Computed values

When the thallium erbium telluride TlErTe2 in R-3m is calculated with r2SCAN+rVV10, the cV(298 K) is 0.157 kJ/(kg K).

When the barium iron oxide Ba2Fe3O8 in P-1 is calculated with r2SCAN+U, the cV(298 K) is 0.448 kJ/(kg K).

When the strontium yttrium scandium telluride SrYScTe4 in P2/m is calculated with r2SCAN+rVV10, the cV(298 K) is 0.232 kJ/(kg K).

We ran r2SCAN+rVV10 on the rubidium praseodymium selenide RbPrSe2 in R-3m and found that its cV(298 K) is 0.253 kJ/(kg K).

We ran r2SCAN+rVV10 on BaZnMnSe3 in Cmcm and found that its cV(298 K) is 0.292 kJ/(kg K).

When Al2AsP in I-42d is calculated with r2SCAN meta-GGA, the cV(298 K) is 0.530 kJ/(kg K).

We ran r2SCAN meta-GGA on the silver zinc aluminum fluoride AgZnAlF6 in P-31c and found that its cV(298 K) is 0.589 kJ/(kg K).

We ran r2SCAN+rVV10 on 3R-MoTe2 in R3m and found that its cV(298 K) is 0.201 kJ/(kg K).

We ran r2SCAN+rVV10 on SrCaMgP2 in Cmc21 and found that its cV(298 K) is 0.533 kJ/(kg K).

We ran r2SCAN meta-GGA on BaYCuS3 in Cmcm and found that its cV(298 K) is 0.362 kJ/(kg K).

We ran r2SCAN+rVV10 on the sodium tin chloride Na6SnCl8 in Fm-3m and found that its cV(298 K) is 0.664 kJ/(kg K).

We ran r2SCAN+rVV10 on ordered Mg0.5Zn0.5Se in Pmc21 and found that its cV(298 K) is 0.375 kJ/(kg K).

We ran r2SCAN meta-GGA on AlPS3Se in P1 and found that its cV(298 K) is 0.542 kJ/(kg K).

We ran r2SCAN meta-GGA on SiO2 (silica) in P21/c and found that its cV(298 K) is 0.734 kJ/(kg K).

We ran r2SCAN+U on inverse spinel nickel manganite in Imma and found that its cV(298 K) is 0.571 kJ/(kg K).

We ran r2SCAN meta-GGA on Na2BeF4 in P21/c and found that its cV(298 K) is 1.06 kJ/(kg K).

We ran r2SCAN+rVV10 on ordered MgTe0.8S0.2 in P3m1 and found that its cV(298 K) is 0.349 kJ/(kg K).

We ran r2SCAN meta-GGA on the calcium platinum oxide CaPtO3 in Cmcm and found that its cV(298 K) is 0.332 kJ/(kg K).

When ordered Mg0.5Zn0.5SiO3 in C2/c is calculated with r2SCAN meta-GGA, the cV(298 K) is 0.677 kJ/(kg K).

When RbKCd2P2 in P-3m1 is calculated with r2SCAN+rVV10, the cV(298 K) is 0.346 kJ/(kg K).

When La3AlVS7 in P63 is calculated with r2SCAN meta-GGA, the cV(298 K) is 0.377 kJ/(kg K).

We ran r2SCAN meta-GGA on the strontium gallium nitride Sr3Ga2N4 in Pnna and found that its cV(298 K) is 0.407 kJ/(kg K).

When the barium nickel oxide Ba4NiO6 in R-3c is calculated with r2SCAN+U, the cV(298 K) is 0.337 kJ/(kg K).

When the potassium sodium sulfide KNaS in Pnma is calculated with r2SCAN meta-GGA, the cV(298 K) is 0.757 kJ/(kg K).